{"compound": "N6ScY5 (010)", "space_group": "#12", "system": "5.1 Å thin film", "method": "DFT (PBEsol)", "remark": "doubtful", "work function Φ [eV]": 2.76}
{"compound": "AuF2", "space_group": "#64", "system": "atomically thin sheet, 2 ML", "method": "r2SCAN+D3(BJ)", "remark": "doubtful: the k-mesh, or the interpolation on it, may be too coarse", "DOS within ~0.2 eV of EF [states/eV per atom]": 0.357}
{"compound": "B2O6U", "system": "neutral oxygen vacancy defect (Vac_O) (next to 1 U) in a sheet, 27-atom supercell", "method": "PBEsol+SOC", "remark": "doubtful: the moment doesn't fit the electron count, so bands are partly filled on this k-mesh", "M_tot per cell [Bohr magnetons]": 1.411, "maximum local spin moment [Bohr magnetons]": 1.165, "maximum absolute m_orb over all atomic sites [Bohr magnetons]": 1.375}
{"compound": "ordered Ge0.4Si0.6C", "space_group": "#44", "method": "HSE06 hybrid DFT", "DOS within ~0.2 eV of EF [states/eV per atom]": 0.097}
{"compound": "Ta5S8", "system": "Mo substituting for Ta (site 1 of 3) in a sheet, 1 in 10", "method": "DFT (PBEsol)", "work function Φ [eV]": 5.79}
{"compound": "Cl2FRb", "space_group": "#8", "system": "sulfur dopant on a fluorine site (S_F), 1/9 substitution", "method": "HSE06 hybrid DFT", "remark": "doubtful: it relaxed to a cell whose proportions differ from the given one's by over 8%", "calculated widest band gap in the vicinity of the Fermi level [eV]": 2.021, "calculated E_gap (HOMO-LUMO) [eV]": 1.486, "M_tot per cell [Bohr magnetons]": 1, "maximum local spin moment [Bohr magnetons]": 0.400}
{"compound": "AsBiHg (11-20)", "space_group": "#156", "system": "6.1 Å thin film", "method": "DFT-LDA", "IP [eV]": 4.59}
{"compound": "CsHSe (11-20)", "space_group": "#160", "system": "8.4 Å thin film", "method": "r2SCAN meta-GGA", "IP [eV]": 4.49}
{"compound": "MgZnGa2Al2O8", "space_group": "Imm2", "system": "neutral H interstitial, 28-atom cell", "method": "HSE06 hybrid DFT", "maximum host-atom displacement [Å]": 0.049}
{"compound": "hexagonal Br3La", "space_group": "#176", "method": "DFT (PBEsol)", "calculated widest band gap in the vicinity of the Fermi level [eV]": 3.221, "calculated E_gap (HOMO-LUMO) [eV]": 3.221, "observed": "band gap 5.3 eV"}
{"compound": "V3Fe3Al2", "space_group": "R3m", "system": "neutral Fe vacancy (site 3 of 3), 32-atom cell", "method": "r2SCAN meta-GGA", "remark": "doubtful", "maximum host-atom displacement [Å]": 0.074}
{"compound": "Ca2O6PbSn (010)", "space_group": "#14", "system": "8.7 Å thin film", "method": "DFT (PBEsol)", "surface energy [J/m²]": 1.19}
{"compound": "LaRhSn (10-10)", "space_group": "#189", "system": "12.8 Å thin film", "method": "HSE06 hybrid DFT", "work function Φ [eV]": 2.67}
{"compound": "Co2Ni3 (110)", "space_group": "#139", "system": "6.9 Å thin film", "method": "HSE06 hybrid DFT", "maximum local spin moment [Bohr magnetons]": 2.259}
{"compound": "BaCd2Ge2Li2 (10-11)", "space_group": "#166", "system": "7.8 Å thin film", "method": "HSE06 hybrid DFT", "calculated band gap [eV]": 0.32}
{"compound": "Sr3Cu4Al2", "space_group": "C2/m", "system": "(110) surface, 8.0 Å film", "method": "HSE06 hybrid DFT", "remark": "doubtful: it includes the strain energy of another functional's geometry", "surface energy [J/m²]": 0.91}
{"compound": "CaTiIr2Ge", "space_group": "I-4m2", "system": "(100) surface, 4.0 Å film", "method": "HSE12s", "work function Φ [eV]": 3.43}
{"compound": "Cd3K2P4Sn", "space_group": "#8", "method": "BEEF-vdW", "remark": "doubtful: it includes the strain energy of another functional's geometry", "enthalpy of formation [eV/atom]": -0.26}
{"compound": "SrWO4", "space_group": "C2/c", "method": "GW (G₀W₀@r2SCAN)", "calculated widest band gap in the vicinity of the Fermi level [eV]": 6.988, "calculated E_gap (HOMO-LUMO) [eV]": 6.988}
{"compound": "AuBiF12Sb", "space_group": "#1", "method": "SevenNet-0 (machine-learned potential)", "remark": "doubtful: it includes the strain energy of another functional's geometry", "enthalpy of mixing ΔH_mix from the P-1 end members AuSb2F12 and AuBi2F12 [meV/atom]": 16.55}
{"compound": "Ge4La3Pd2Pt2", "space_group": "#71", "system": "neutral platinum antisite on the germanium site (Pt_Ge) (3-fold site), 33-atom supercell, elemental reference states", "method": "r2SCAN+SOC", "remark": "doubtful: it includes the strain energy of another functional's geometry", "defect formation energy [eV]": 0.17}
{"compound": "Ni2SiO4", "space_group": "Fd-3m", "system": "Ir substituting for Si, 1 in 4", "method": "r2SCAN meta-GGA", "M_tot per cell [Bohr magnetons]": 15, "maximum local spin moment [Bohr magnetons]": 1.647}
{"compound": "CIn2NV4", "space_group": "#164", "system": "phosphorus dopant on a carbon site (P_C), 1/4 substitution", "method": "HSEsol", "DOS within ~0.4 eV of EF [states/eV per atom]": 0.440}
{"compound": "Ga2MgNi2Y (11-20)", "space_group": "#164", "system": "6.2 Å thin film", "method": "r2SCAN meta-GGA", "surface energy [J/m²]": 1.48}
{"compound": "CaGe2Rh", "space_group": "#12", "system": "neutral rhodium vacancy defect (Vac_Rh), 32-atom supercell, elemental reference states", "method": "HSE06 hybrid DFT", "remark": "doubtful: it includes the strain energy of another functional's geometry", "defect formation energy [eV]": 2.33}
{"compound": "AlPt2Sc3 (100)", "space_group": "#71", "system": "7.1 Å thin film", "method": "HISS+SOC", "work function Φ [eV]": 3.49}
{"compound": "Sn2In3AuS8", "space_group": "R3m", "method": "HSE06 hybrid DFT", "DOS within ~0.4 eV of EF [states/eV per atom]": 0.054}
{"compound": "Mo5NbW2", "space_group": "#139", "method": "DFT-LDA", "DOS within ~0.4 eV of EF [states/eV per atom]": 0.505}
{"compound": "O2Sn", "space_group": "#227", "method": "MN15", "calculated band gap [eV]": 5.42, "observed": "O2Sn (rutile, P42/mnm): band gap 3.62 eV (298 K)"}
{"compound": "Al6PAs5", "space_group": "C2", "system": "neutral Al vacancy (site 1 of 3), 48-atom cell, from the pure elements", "method": "optPBE-vdW", "remark": "doubtful", "defect formation energy [eV]": 4.38}
{"compound": "C5Ta3TiV (110)", "space_group": "#107", "system": "8.7 Å thin film", "method": "OFR2", "remark": "doubtful: it includes the strain energy of another functional's geometry", "surface energy [J/m²]": 1.61}
{"compound": "NbW4Zr", "space_group": "#216", "system": "neutral tungsten vacancy defect (Vac_W), 24-atom supercell, elemental reference states", "method": "r2SCAN meta-GGA", "defect formation energy [eV]": 3.60}